With r²SCAN+rVV10, we obtain for a shorted capacitor of wurtzite Al0.75Sc0.25N (0001) between B-ended ZrB2(0001) electrodes (8 cation planes thick, ordered alloy with zigzag chains of the rarer cation, AlB2-type ZrB2 strained to fit the film, abrupt single-domain model, planes counted from the interface that the polarization points away from) (remark: not checked against measurements) a DOS at the Fermi level in cation layer 1 of 0.0072 per eV per cation, a DOS at the Fermi level in cation layer 2 of 0.00033 per eV per cation, a DOS at the Fermi level in cation layer 3 of 2.8e-05 per eV per cation, a DOS at the Fermi level in cation layer 4 of 8.4e-06 per eV per cation, a DOS at the Fermi level in cation layer 5 of 4.5e-05 per eV per cation and a DOS at the Fermi level in cation layer 6 of 0.00029 per eV per cation.
Calculations on a ferroelectric Pca2_1 Hf0.5Zr0.5O2(001) film sandwiched between Mo(110) electrodes under short-circuit conditions (8 cation planes thick, ordered alloy, at +2% biaxial strain, bcc Mo strained to fit the film, abrupt single-domain model, polarization counted from cubic fluorite, planes counted from the interface that the polarization points away from) with r²SCAN+rVV10 (remark: not checked against measurements) yield a DOS at the Fermi level in cation layer 1 of 0.10 per eV per cation, a DOS at the Fermi level in cation layer 2 of 0.0064 per eV per cation, a DOS at the Fermi level in cation layer 3 of 0.00035 per eV per cation, a DOS at the Fermi level in cation layer 4 of 3.6e-05 per eV per cation, a DOS at the Fermi level in cation layer 5 of 7.5e-05 per eV per cation and a DOS at the Fermi level in cation layer 6 of 0.00099 per eV per cation.
With r²SCAN+rVV10, we obtain for a shorted PbTiO3-based FeCAP (P4mm phase, (001) orientation) with Ag(001) electrodes (17 cation planes thick, ending in PbO, fcc Ag strained to fit the film, abrupt single-domain model, planes counted from the interface that the polarization points away from) (remark: not checked against measurements; the electrode is strained by up to 5.0%) a DOS at the Fermi level in cation layer 1 of 0.069 per eV per cation, a DOS at the Fermi level in cation layer 2 of 0.017 per eV per cation, a DOS at the Fermi level in cation layer 3 of 0.0023 per eV per cation, a DOS at the Fermi level in cation layer 4 of 0.00086 per eV per cation, a DOS at the Fermi level in cation layer 5 of 0.00015 per eV per cation and a DOS at the Fermi level in cation layer 6 of 6.3e-05 per eV per cation.
With r²SCAN+rVV10, we obtain for a shorted BaTiO3-based FeCAP (P4mm phase, (001) orientation) with Ag(001) electrodes (16 cation planes thick, ending in TiO2 below and BaO above, fcc Ag strained to fit the film, abrupt single-domain model, polarized toward the top interface, planes counted from the interface that the polarization points away from) (remark: not checked against measurements) a DOS at the Fermi level in cation layer 1 of 0.071 per eV per cation, a DOS at the Fermi level in cation layer 2 of 0.0020 per eV per cation, a DOS at the Fermi level in cation layer 3 of 0.039 per eV per cation, a DOS at the Fermi level in cation layer 4 of 0.00059 per eV per cation, a DOS at the Fermi level in cation layer 5 of 0.055 per eV per cation and a DOS at the Fermi level in cation layer 6 of 0.00067 per eV per cation.
With r²SCAN+rVV10, we obtain for a metal-ferroelectric-metal stack of (111)-oriented Pca2_1 Hf0.5Zr0.5O2 and Cr(111) electrodes at zero bias (6 cation planes thick, ordered alloy, bcc Cr strained to fit the film, abrupt single-domain model, polarization counted from cubic fluorite, planes counted from the interface that the polarization points away from) (remark: not checked against measurements; the electrode is strained by up to 6.0%) a DOS at the Fermi level in cation layer 1 of 0.080 per eV per cation, a DOS at the Fermi level in cation layer 2 of 0.0045 per eV per cation, a DOS at the Fermi level in cation layer 3 of 0.00025 per eV per cation, a DOS at the Fermi level in cation layer 4 of 0.00036 per eV per cation, a DOS at the Fermi level in cation layer 5 of 0.0054 per eV per cation and a DOS at the Fermi level in cation layer 6 of 0.12 per eV per cation.
With r²SCAN+rVV10, we obtain for a wurtzite-phase AlN (0001) layer between two grounded Ti-terminated TiN (111) contacts (6 cation planes thick, rock-salt TiN strained to fit the film, abrupt single-domain model, planes counted from the interface that the polarization points away from) (remark: not checked against measurements) a DOS at the Fermi level in cation layer 1 of 0.026 per eV per cation, a DOS at the Fermi level in cation layer 2 of 0.0015 per eV per cation, a DOS at the Fermi level in cation layer 3 of 0.00024 per eV per cation, a DOS at the Fermi level in cation layer 4 of 0.00018 per eV per cation, a DOS at the Fermi level in cation layer 5 of 0.0015 per eV per cation and a DOS at the Fermi level in cation layer 6 of 0.0038 per eV per cation.
With r²SCAN+rVV10, we obtain for a shorted capacitor of tetragonal (P4mm) BaTiO3 (001) between IrO2-ended SrIrO3(001) electrodes (17 cation planes thick, ending in BaO, cubic perovskite SrIrO3 strained to fit the film, abrupt single-domain model, planes counted from the interface that the polarization points away from) (remark: not checked against measurements) a DOS at the Fermi level in cation layer 1 of 0.024 per eV per cation, a DOS at the Fermi level in cation layer 2 of 0.014 per eV per cation, a DOS at the Fermi level in cation layer 3 of 0.0012 per eV per cation, a DOS at the Fermi level in cation layer 4 of 0.00028 per eV per cation, a DOS at the Fermi level in cation layer 5 of 1e-05 per eV per cation and a DOS at the Fermi level in cation layer 6 of 1e-05 per eV per cation.
With r²SCAN+rVV10, we obtain for a ferroelectric Pca2_1 Hf0.5Zr0.5O2(111) film sandwiched between Ru(0001) electrodes under short-circuit conditions (6 cation planes thick, ordered alloy, hcp Ru strained to fit the film, abrupt single-domain model, polarization counted from cubic fluorite, polarized from bottom to top, with one O vacancy in the outermost layer at the top interface, one per 45 Å², neutral cell, planes counted from the interface that the polarization points away from) (remark: not checked against measurements) a DOS at the Fermi level in cation layer 1 of 0.096 per eV per cation, a DOS at the Fermi level in cation layer 2 of 0.0056 per eV per cation, a DOS at the Fermi level in cation layer 3 of 0.00028 per eV per cation, a DOS at the Fermi level in cation layer 4 of 0.00040 per eV per cation, a DOS at the Fermi level in cation layer 5 of 0.0082 per eV per cation and a DOS at the Fermi level in cation layer 6 of 0.17 per eV per cation.
Calculations on a shorted capacitor of wurtzite AlN (0001) between VN(110) electrodes (8 cation planes thick, rock-salt VN strained to fit the film, abrupt single-domain model, planes counted from the interface that the polarization points away from) with r²SCAN+rVV10 (remark: not checked against measurements; the electrode is strained by up to 7.3%; an electrode reconstructed) yield a DOS at the Fermi level in cation layer 1 of 0.0051 per eV per cation, a DOS at the Fermi level in cation layer 2 of 0.00045 per eV per cation, a DOS at the Fermi level in cation layer 3 of 5.8e-05 per eV per cation, a DOS at the Fermi level in cation layer 4 of 7.3e-06 per eV per cation, a DOS at the Fermi level in cation layer 5 of 2e-05 per eV per cation and a DOS at the Fermi level in cation layer 6 of 0.00017 per eV per cation.
With r²SCAN+rVV10, we obtain for a metal-ferroelectric-metal stack of (111)-oriented Pca2_1 ZrO2 and Ir(111) electrodes at zero bias (6 cation planes thick, fcc Ir strained to fit the film, abrupt single-domain model, polarization counted from cubic fluorite, planes counted from the interface that the polarization points away from) (remark: not checked against measurements) a DOS at the Fermi level in cation layer 1 of 0.040 per eV per cation, a DOS at the Fermi level in cation layer 2 of 0.0023 per eV per cation, a DOS at the Fermi level in cation layer 3 of 0.00012 per eV per cation, a DOS at the Fermi level in cation layer 4 of 0.00015 per eV per cation, a DOS at the Fermi level in cation layer 5 of 0.0027 per eV per cation and a DOS at the Fermi level in cation layer 6 of 0.053 per eV per cation.
Calculations on a SrRuO3/t-PbTiO3 (P4mm)/SrRuO3 (001) junction with RuO2-terminated electrodes at zero bias (short circuit) (17 cation planes thick, ending in PbO, cubic perovskite SrRuO3 strained to fit the film, abrupt single-domain model, with Sr in place of all the outermost cations at its top interface, polarized away from the top interface, planes counted from the interface that the polarization points away from) with r²SCAN+rVV10 (remark: not checked against measurements) yield a DOS at the Fermi level in cation layer 1 of 0.021 per eV per cation, a DOS at the Fermi level in cation layer 2 of 0.0093 per eV per cation, a DOS at the Fermi level in cation layer 3 of 0.0018 per eV per cation, a DOS at the Fermi level in cation layer 4 of 0.00023 per eV per cation, a DOS at the Fermi level in cation layer 5 of 6.8e-05 per eV per cation and a DOS at the Fermi level in cation layer 6 of 1e-05 per eV per cation.
With r²SCAN+rVV10, we obtain for ferroelectric orthorhombic (Pca2_1) HfO2(001) sandwiched between short-circuited Ni-terminated NiSi2(001) electrodes (8 cation planes thick, fluorite-type NiSi2 strained to fit the film, abrupt single-domain model, polarization counted from cubic fluorite, planes counted from the interface that the polarization points away from) (remark: not checked against measurements; the electrode is strained by up to 6.7%) a DOS at the Fermi level in cation layer 1 of 0.044 per eV per cation, a DOS at the Fermi level in cation layer 2 of 0.0027 per eV per cation, a DOS at the Fermi level in cation layer 3 of 0.00014 per eV per cation, a DOS at the Fermi level in cation layer 4 of 1.3e-05 per eV per cation, a DOS at the Fermi level in cation layer 5 of 2.6e-05 per eV per cation and a DOS at the Fermi level in cation layer 6 of 0.00036 per eV per cation.
With r²SCAN+rVV10, we obtain for a wurtzite-phase ZnO (0001) layer between two grounded N-terminated TaN (111) contacts (8 cation planes thick, rock-salt TaN strained to fit the film, abrupt single-domain model, planes counted from the interface that the polarization points away from) (remark: not checked against measurements; an electrode reconstructed) a DOS at the Fermi level in cation layer 1 of 0.0077 per eV per cation, a DOS at the Fermi level in cation layer 2 of 0.0067 per eV per cation, a DOS at the Fermi level in cation layer 3 of 0.0071 per eV per cation, a DOS at the Fermi level in cation layer 4 of 0.0060 per eV per cation, a DOS at the Fermi level in cation layer 5 of 0.0041 per eV per cation and a DOS at the Fermi level in cation layer 6 of 0.0028 per eV per cation.
With r²SCAN+rVV10, we obtain for a shorted capacitor of wurtzite Al0.67Sc0.33N (0001) between Pt(111) electrodes (8 cation planes thick, ordered alloy with zigzag chains of the rarer cation, fcc Pt strained to fit the film, abrupt single-domain model, planes counted from the interface that the polarization points away from) (remark: not checked against measurements) a DOS at the Fermi level in cation layer 1 of 0.022 per eV per cation, a DOS at the Fermi level in cation layer 2 of 0.0027 per eV per cation, a DOS at the Fermi level in cation layer 3 of 0.00034 per eV per cation, a DOS at the Fermi level in cation layer 4 of 8.6e-05 per eV per cation, a DOS at the Fermi level in cation layer 5 of 0.00033 per eV per cation and a DOS at the Fermi level in cation layer 6 of 0.00080 per eV per cation.
Calculations on the short-circuited Ru/wz-ZnO/Ru heterostructure with all layers (0001)-oriented (8 cation planes thick, hcp Ru strained to fit the film, abrupt single-domain model, planes counted from the interface that the polarization points away from) with r²SCAN+rVV10 (remark: not checked against measurements) yield a DOS at the Fermi level in cation layer 1 of 0.021 per eV per cation, a DOS at the Fermi level in cation layer 2 of 0.0049 per eV per cation, a DOS at the Fermi level in cation layer 3 of 0.0025 per eV per cation, a DOS at the Fermi level in cation layer 4 of 0.0013 per eV per cation, a DOS at the Fermi level in cation layer 5 of 0.00095 per eV per cation and a DOS at the Fermi level in cation layer 6 of 0.0022 per eV per cation.
With r²SCAN+rVV10, we obtain for a shorted KNbO3-based FeCAP (P4mm phase, (001) orientation) with V(001) electrodes (17 cation planes thick, ending in NbO2, bcc V strained to fit the film, abrupt single-domain model, planes counted from the interface that the polarization points away from) (remark: not checked against measurements; the electrode is strained by up to 5.8%) a DOS at the Fermi level in cation layer 1 of 0.53 per eV per cation, a DOS at the Fermi level in cation layer 2 of 0.0047 per eV per cation, a DOS at the Fermi level in cation layer 3 of 0.032 per eV per cation, a DOS at the Fermi level in cation layer 4 of 0.00057 per eV per cation, a DOS at the Fermi level in cation layer 5 of 0.0030 per eV per cation and a DOS at the Fermi level in cation layer 6 of 4.2e-05 per eV per cation.
Calculations on a shorted capacitor of monoclinic (P21/c) HfO2 (001) between Ti-ended TiN(111) electrodes (8 cation planes thick, clamped to the polar phase's lattice, twofold axis a along the polar phase's long axis, rock-salt TiN strained to fit the film, abrupt single-domain model, planes counted from an interface, mean of both sides) with r²SCAN+rVV10 (remark: not checked against measurements) yield a DOS at the Fermi level in cation layer 1 of 0.15 per eV per cation, a DOS at the Fermi level in cation layer 2 of 0.00815 per eV per cation, a DOS at the Fermi level in cation layer 3 of 0.000585 per eV per cation and a DOS at the Fermi level in cation layer 4 of 4.45e-05 per eV per cation.
Calculations on a shorted capacitor of polar (Pca21) Hf0.5Zr0.5O2 (001) between N-ended TaN(111) electrodes (8 cation planes thick, ordered alloy, rock-salt TaN strained to fit the film, abrupt single-domain model, polarization counted from cubic fluorite, polarity named as it started, planes counted from the interface that the polarization points away from) with r²SCAN+rVV10 (remark: not checked against measurements; the film didn't stay uniform, so its phase and any polarization are only the starting ones; an electrode reconstructed) yield a DOS at the Fermi level in cation layer 1 of 0.0011 per eV per cation, a DOS at the Fermi level in cation layer 2 of 6.1e-05 per eV per cation, a DOS at the Fermi level in cation layer 3 of 4.6e-06 per eV per cation, a DOS at the Fermi level in cation layer 4 of 5.4e-07 per eV per cation, a DOS at the Fermi level in cation layer 5 of 5.2e-06 per eV per cation and a DOS at the Fermi level in cation layer 6 of 5.1e-05 per eV per cation.
Calculations on a shorted PbTiO3-based FeCAP (P4mm phase, (001) orientation) with Ir(001) electrodes (17 cation planes thick, ending in TiO2, fcc Ir strained to fit the film, abrupt single-domain model, planes counted from the interface that the polarization points away from) with r²SCAN+rVV10 (remark: not checked against measurements) yield a DOS at the Fermi level in cation layer 1 of 0.10 per eV per cation, a DOS at the Fermi level in cation layer 2 of 0.0064 per eV per cation, a DOS at the Fermi level in cation layer 3 of 0.0030 per eV per cation, a DOS at the Fermi level in cation layer 4 of 0.00023 per eV per cation, a DOS at the Fermi level in cation layer 5 of 0.00012 per eV per cation and a DOS at the Fermi level in cation layer 6 of 4e-05 per eV per cation.
With r²SCAN+rVV10, we obtain for a shorted capacitor of tetragonal (P4mm) PbTiO3 (001) between Co-ended CoAl(001) electrodes (17 cation planes thick, ending in TiO2, CsCl-type CoAl strained to fit the film, abrupt single-domain model, planes counted from the interface that the polarization points away from) (remark: not checked against measurements) a DOS at the Fermi level in cation layer 1 of 0.12 per eV per cation, a DOS at the Fermi level in cation layer 2 of 0.016 per eV per cation, a DOS at the Fermi level in cation layer 3 of 0.0061 per eV per cation, a DOS at the Fermi level in cation layer 4 of 0.00045 per eV per cation, a DOS at the Fermi level in cation layer 5 of 0.00018 per eV per cation and a DOS at the Fermi level in cation layer 6 of 1.3e-05 per eV per cation.
With r²SCAN+rVV10, we obtain for a wurtzite-phase Al0.67Sc0.33N(0001) layer between two aluminum (111) contacts held at the same potential (8 cation planes thick, ordered alloy with zigzag chains of the rarer cation, fcc Al strained to fit the film, abrupt single-domain model, with 1/3 O added for each outermost cation at its top interface, polarized toward the top interface, planes counted from the interface that the polarization points away from) (remark: not checked against measurements; an electrode reconstructed) a DOS at the Fermi level in cation layer 1 of 0.024 per eV per cation, a DOS at the Fermi level in cation layer 2 of 0.0028 per eV per cation, a DOS at the Fermi level in cation layer 3 of 0.00051 per eV per cation, a DOS at the Fermi level in cation layer 4 of 0.00010 per eV per cation, a DOS at the Fermi level in cation layer 5 of 0.00016 per eV per cation and a DOS at the Fermi level in cation layer 6 of 0.00081 per eV per cation.
Calculations on a wurtzite-phase AlN(0001) layer between two molybdenum (110) contacts held at the same potential (8 cation planes thick, bcc Mo strained to fit the film, abrupt single-domain model, planes counted from the interface that the polarization points away from) with r²SCAN+rVV10 (remark: not checked against measurements) yield a DOS at the Fermi level in cation layer 1 of 0.0087 per eV per cation, a DOS at the Fermi level in cation layer 2 of 0.00066 per eV per cation, a DOS at the Fermi level in cation layer 3 of 6.7e-05 per eV per cation, a DOS at the Fermi level in cation layer 4 of 1.1e-05 per eV per cation, a DOS at the Fermi level in cation layer 5 of 5.4e-05 per eV per cation and a DOS at the Fermi level in cation layer 6 of 0.00049 per eV per cation.
With r²SCAN+rVV10, we obtain for a shorted capacitor of wurtzite GaN (0001) between O-ended IrO2(101) electrodes (8 cation planes thick, rutile IrO2 strained to fit the film, single domain, planes counted from the interface that the polarization points away from) (remark: not checked against measurements; the electrode is strained by up to 5.6%; an interface reacted) a DOS at the Fermi level in cation layer 1 of 0.031 per eV per cation, a DOS at the Fermi level in cation layer 2 of 0.0023 per eV per cation, a DOS at the Fermi level in cation layer 3 of 0.00026 per eV per cation, a DOS at the Fermi level in cation layer 4 of 7.2e-05 per eV per cation, a DOS at the Fermi level in cation layer 5 of 0.00020 per eV per cation and a DOS at the Fermi level in cation layer 6 of 0.0012 per eV per cation.
With r²SCAN+rVV10, we obtain for a wurtzite AlN (0001) film sandwiched between short-circuited SrO-terminated SrMoO3(001) electrodes (8 cation planes thick, cubic perovskite SrMoO3 strained to fit the film, single domain, planes counted from the interface that the polarization points away from) (remark: not checked against measurements; an electrode reconstructed; an interface reacted) a DOS at the Fermi level in cation layer 1 of 0.00020 per eV per cation, a DOS at the Fermi level in cation layer 2 of 4.1e-05 per eV per cation, a DOS at the Fermi level in cation layer 3 of 9.3e-06 per eV per cation, a DOS at the Fermi level in cation layer 4 of 2.3e-05 per eV per cation, a DOS at the Fermi level in cation layer 5 of 0.00029 per eV per cation and a DOS at the Fermi level in cation layer 6 of 0.0012 per eV per cation.
With r²SCAN+rVV10, we obtain for a metal-ferroelectric-metal stack of (111)-oriented Pca2_1 Hf0.5Zr0.5O2 and Rh(111) electrodes at zero bias (6 cation planes thick, ordered alloy, fcc Rh strained to fit the film, abrupt single-domain model, polarization counted from cubic fluorite, polarized from bottom to top, with one O vacancy just under cation plane 3 from the bottom (by its place in the cubic fluorite), on a site that is fourfold in the bulk, one per 45 Å², neutral cell, planes counted from the interface that the polarization points away from) (remark: not checked against measurements) a DOS at the Fermi level in cation layer 1 of 0.059 per eV per cation, a DOS at the Fermi level in cation layer 2 of 0.091 per eV per cation, a DOS at the Fermi level in cation layer 3 of 0.42 per eV per cation, a DOS at the Fermi level in cation layer 4 of 0.012 per eV per cation, a DOS at the Fermi level in cation layer 5 of 0.0050 per eV per cation and a DOS at the Fermi level in cation layer 6 of 0.082 per eV per cation.
Calculations on a metal-ferroelectric-metal stack of (111)-oriented Pca2_1 Hf0.5Zr0.5O2 and Ir(111) electrodes at zero bias (4 cation planes thick, ordered alloy, fcc Ir strained to fit the film, abrupt single-domain model, polarization counted from cubic fluorite, planes counted from the interface that the polarization points away from) with r²SCAN+rVV10 (remark: not checked against measurements) yield a DOS at the Fermi level in cation layer 1 of 0.053 per eV per cation, a DOS at the Fermi level in cation layer 2 of 0.0033 per eV per cation, a DOS at the Fermi level in cation layer 3 of 0.0043 per eV per cation and a DOS at the Fermi level in cation layer 4 of 0.074 per eV per cation.
With r²SCAN+rVV10, we obtain for a (001)-oriented ferroelectric BaTiO3 film (P4mm) sandwiched between short-circuited TiC(001) electrodes (17 cation planes thick, ending in BaO, rock-salt TiC strained to fit the film, abrupt single-domain model, planes counted from the interface that the polarization points away from) (remark: not checked against measurements; the electrode is strained by up to 8.2%) a DOS at the Fermi level in cation layer 1 of 0.0041 per eV per cation, a DOS at the Fermi level in cation layer 2 of 0.25 per eV per cation, a DOS at the Fermi level in cation layer 3 of 0.0023 per eV per cation, a DOS at the Fermi level in cation layer 4 of 0.14 per eV per cation, a DOS at the Fermi level in cation layer 5 of 0.0013 per eV per cation and a DOS at the Fermi level in cation layer 6 of 0.073 per eV per cation.
With r²SCAN+rVV10, we obtain for a shorted capacitor of wurtzite Al0.67Sc0.33N (0001) between Ru(0001) electrodes (8 cation planes thick, ordered alloy with zigzag chains of the rarer cation, hcp Ru strained to fit the film, abrupt single-domain model, planes counted from the interface that the polarization points away from) (remark: not checked against measurements) a DOS at the Fermi level in cation layer 1 of 0.027 per eV per cation, a DOS at the Fermi level in cation layer 2 of 0.0027 per eV per cation, a DOS at the Fermi level in cation layer 3 of 0.00035 per eV per cation, a DOS at the Fermi level in cation layer 4 of 8e-05 per eV per cation, a DOS at the Fermi level in cation layer 5 of 0.00032 per eV per cation and a DOS at the Fermi level in cation layer 6 of 0.0012 per eV per cation.
Calculations on a (001)-oriented ferroelectric BaTiO3 film (P4mm) sandwiched between short-circuited VN(001) electrodes (17 cation planes thick, ending in BaO, rock-salt VN strained to fit the film, abrupt single-domain model, planes counted from the interface that the polarization points away from) with r²SCAN+rVV10 (remark: not checked against measurements) yield a DOS at the Fermi level in cation layer 1 of 0.050 per eV per cation, a DOS at the Fermi level in cation layer 2 of 0.46 per eV per cation, a DOS at the Fermi level in cation layer 3 of 0.0061 per eV per cation, a DOS at the Fermi level in cation layer 4 of 0.52 per eV per cation, a DOS at the Fermi level in cation layer 5 of 0.0050 per eV per cation and a DOS at the Fermi level in cation layer 6 of 0.29 per eV per cation.
Calculations on a (001) slab of Hf0.5Zr0.5O2 in the polar orthorhombic Pca2_1 phase between the VO2 faces of shorted SrVO3(001) electrodes (8 cation planes thick, ordered alloy, cubic perovskite SrVO3 strained to fit the film, abrupt single-domain model, polarization counted from cubic fluorite, planes counted from the interface that the polarization points away from) with r²SCAN+rVV10 (remark: not checked against measurements; the electrode is strained by up to 6.8%; an electrode reconstructed) yield a DOS at the Fermi level in cation layer 1 of 0.042 per eV per cation, a DOS at the Fermi level in cation layer 2 of 0.0021 per eV per cation, a DOS at the Fermi level in cation layer 3 of 0.00011 per eV per cation, a DOS at the Fermi level in cation layer 4 of 1.1e-05 per eV per cation, a DOS at the Fermi level in cation layer 5 of 2.2e-05 per eV per cation and a DOS at the Fermi level in cation layer 6 of 0.00026 per eV per cation.
With r²SCAN+rVV10, we obtain for a shorted capacitor of polar (Pca21) Hf0.5Zr0.5O2 (001) between W(110) electrodes (8 cation planes thick, ordered alloy, bcc W strained to fit the film, abrupt single-domain model, polarization counted from cubic fluorite, with Ti in place of all the outermost cations at its top interface, polarized away from the top interface, planes counted from the interface that the polarization points away from) (remark: not checked against measurements) a DOS at the Fermi level in cation layer 1 of 0.29 per eV per cation, a DOS at the Fermi level in cation layer 2 of 0.0079 per eV per cation, a DOS at the Fermi level in cation layer 3 of 0.00040 per eV per cation, a DOS at the Fermi level in cation layer 4 of 2.7e-05 per eV per cation, a DOS at the Fermi level in cation layer 5 of 4.7e-05 per eV per cation and a DOS at the Fermi level in cation layer 6 of 0.00057 per eV per cation.
Calculations on a wurtzite-phase Zn0.67Mg0.33O (0001) layer between two grounded Nb-terminated NbN (111) contacts (8 cation planes thick, ordered alloy with zigzag chains of the rarer cation, rock-salt NbN strained to fit the film, single domain, planes counted from the interface that the polarization points away from) with r²SCAN+rVV10 (remark: not checked against measurements; an interface reacted) yield a DOS at the Fermi level in cation layer 1 of 0.064 per eV per cation, a DOS at the Fermi level in cation layer 2 of 0.0061 per eV per cation, a DOS at the Fermi level in cation layer 3 of 0.0021 per eV per cation, a DOS at the Fermi level in cation layer 4 of 0.0015 per eV per cation, a DOS at the Fermi level in cation layer 5 of 0.0015 per eV per cation and a DOS at the Fermi level in cation layer 6 of 0.0023 per eV per cation.